DFT results

## TaSSe [R3m, #160], atomically thin sheet, 2 layers thick
LDA results
calculated energy band gap: 0.00 eV
measured: bulk TaSSe (1T, P-3m1): band gap = 0 eV (a metal, no gap)

## Ge5Si [P21/m]
r2SCAN-L results
calculated energy band gap: 0.44 eV

## NiPbF$_{6}$ [R$\bar{3}$, #148], (10$\bar{1}$0) surface plane, thickness t = 4.5 Å
HSE results
calculated energy band gap: 3.88 eV

## AgFeO$_{2}$, (001)-oriented film, film thickness ~10 Å, plane indexed on the ordered lattice
HSE results
remark: doubtful: the run may have ended in a false, metastable or unconverged electronic or spin state
calculated energy band gap: 2.18 eV